{"compound": "2H-tantalum diselenide", "space_group": "P63/mmc", "system": "-0.8% uniaxial strain along [1-100]", "method": "r2SCAN+D3(BJ)", "lowest optical phonon at the zone centre (negative if imaginary) [cm⁻¹]": 17.23}
{"compound": "monoclinic SrAsPN4", "space_group": "Cc", "method": "DFT-PBEsol", "static dielectric constant": 11}
{"compound": "hexagonal LiHfNO", "space_group": "P-6m2", "method": "DFT-PBEsol", "calculated band gap [eV]": 1.8}
{"compound": "Zr2CuPdAl2", "space_group": "C2/m", "method": "EAM (force field)", "bulk modulus [GPa]": 125}
{"compound": "monoclinic Sn2Si3", "space_group": "C2/m", "method": "SevenNet-0 (machine-learned potential)", "volume [Å³/atom]": 26}
{"compound": "tetragonal ScAu4", "space_group": "I4/m", "system": "+2.4% uniaxial strain along [110], other dimensions held", "method": "hybrid DFT (HSE06)", "calculated band gap [eV]": 0.0}
{"compound": "rhombohedral CdHg3Te4", "space_group": "R3m", "method": "hybrid DFT (HSE06)", "calculated band gap [eV]": 0.2}
{"compound": "tetragonal Rb2ZrCl4Br2", "space_group": "I4/m", "method": "PET-OMat-S+D3(BJ) (machine-learned potential)", "elastic constant C44 [GPa]": 6.25, "Poisson's ratio (Hill average)": 0.312, "longitudinal speed of sound in a polycrystal [km/s]": 2.494, "transverse speed of sound in a polycrystal [km/s]": 1.304, "elastic Debye temperature [K]": 138.3}
{"compound": "B20 NiSi", "space_group": "P213", "system": "-1.2% uniaxial strain along [111]", "method": "DFT-PBEsol", "density of states within about 0.2 eV of the Fermi level [states/eV per atom]": 0.330, "energy relative to the unstrained cell [meV/atom]": 1.062, "uniaxial stress, positive in tension [GPa]": -2.378}
{"compound": "cubic ZrIrCoAl", "space_group": "F-43m", "method": "DFT-PBEsol", "bulk modulus [GPa]": 199}
{"compound": "BaRh2GeAs", "space_group": "I4mm", "system": "+3% biaxial strain in the (001) plane, other dimensions held", "method": "hybrid DFT (HSE06)", "calculated band gap [eV]": 0.0}
{"compound": "cubic Li3In", "space_group": "Fm-3m", "system": "at 3 GPa", "method": "DFT (r2SCAN)", "density of states within about 0.2 eV of the Fermi level [states/eV per atom]": 0.354, "mean Fermi velocity [10⁵ m/s]": 9.335}